Simulation summary

formula & symmetry & case & theory & HSE06+SOC band gap of the bands used [eV] \\
\hline
MgCd2ZnSb4 & Pc & temperature: 600, bands: hse06, carriers: holes, doping: 19 & r2SCAN's bands fitted to HSE06's (with spin-orbit coupling) & 0.67 \\